Computed values

formula & space group & theory & mean Bader charge (Na) [e] & mean Bader charge (Pb) [e] & mean Bader charge (In) [e] & mean Bader charge (Br) [e] \\
\hline
InPbNa$_{2}$Br$_{5}$ & Cmc2$_{1}$, orthorhombic & r²SCAN+rVV10 & 0.88 & 1.18 & 0.72 & -0.73 \\